{"formula": "Ti3Co5Al4", "sg": "#25", "case": "biaxially strained by +3% in the (010) plane", "xc": "PBEsol", "net magnetic moment [μB per atom]": 0.0}